Simulation summary

sodium yttrium plutonium sulfide (Na3YPu2S6) (space group C2/m)
functional: DFT (r2SCAN)
electron mass (along b): 9.2 m_e
electron mass (along a): 9.7 m_e

C12H14N4NiO6 (space group P-1)
functional: r2SCAN+rVV10
bulk modulus: 19 GPa